{"compound": "AgScSe2", "space_group": "R-3m", "method": "GGA-PBEsol", "theoretical lowest direct band-gap energy E_dir [eV]": 1.293}
{"compound": "RbSrCO3F", "space_group": "P-6m2", "system": "biaxially strained by +1% in the (10-10) plane", "method": "r2SCAN+D3(BJ)-ATM", "total (electronic + ionic) dielectric constant": 6.9}
{"compound": "ordered Ge0.5Si0.5C", "space_group": "R3m", "system": "applied [1-100]–[0001] shear of +3.6%", "method": "r²SCAN", "elastic strain energy [meV per atom]": 5.570, "shear stress σs [GPa]": 4.239}
{"compound": "CaO2", "space_group": "Pna21", "system": "-3% biaxial strain in the (001) plane, other dimensions held", "method": "GGA-PBEsol", "lowest ω_opt(Γ) (< 0 if imaginary) [cm^-1]": 132.1, "average electronic part of the relative permittivity": 3.600, "isotropically averaged refractive index n(λ → ∞)": 1.897, "experimental value": "unstrained CaO2 (tetragonal, I4/mmm): refractive index = 1.895 (at 589 nm)"}